DFT results

According to r2SCAN + SOC, holes in PdPt3Se8 (R-3m) (remark: The undoped crystal's own electrons and holes change the coefficient by 10 μV/K or more up to 10²⁰ per cm³ at 300 K, up to 10²⁰ at 600 K and up to 10²¹ at 900 K, and the second set's often at heavier doping and lower temperature too. Those values, of which some even have their sign reversed, hang on the overlap, and on giving electrons and holes the same relaxation time. r2SCAN can close a real gap. HSE06 gives these bands a gap of 0.06 eV) has a peak thermoelectric power factor per relaxation time at 300 K of 7.1 ×10¹⁰ W/(m K² s), a peak thermoelectric power factor per relaxation time at 600 K of 19 ×10¹⁰ W/(m K² s) and a peak thermoelectric power factor per relaxation time at 900 K of 25 ×10¹⁰ W/(m K² s).

At the r2SCAN+rVV10 and r2SCAN level, ordered W0.75Mo0.25Se0.5S1.5 (P-6m2) shows a maximum longitudinal piezoelectric coefficient e33* of 0.04 C m⁻², a longitudinal d_max of 0.2 pC/N, a maximum shear piezoelectric charge constant of 0.5 pC/N, a hydrostatic charge coefficient dh (absolute value) of 0.0 pC/N, an effective g33 along the optimum direction of 1.9 mV m/N and a max. thickness-mode k² of 0.0 %.

According to r2SCAN + SOC, free carriers (electrons) in corundum-type indium sulfide has a Seebeck coefficient α for a doping density of 1e+18/cm³ at 300 K of -212 μV/K and a Seebeck coefficient α for a doping density of 1e+19/cm³ at 300 K of -70 μV/K.

At the HSE06 + SOC level, free carriers (electrons) in marcasite-type ruthenium diarsenide (Pnnm) shows a Seebeck coefficient α for a doping density of 1e+18/cm³ at 300 K of -507 μV/K, a Seebeck coefficient α for a doping density of 1e+19/cm³ at 300 K of -311 μV/K, a Seebeck coefficient α for a doping density of 1e+20/cm³ at 300 K of -133 μV/K and a Seebeck coefficient α for a doping density of 1e+21/cm³ at 300 K of -35 μV/K.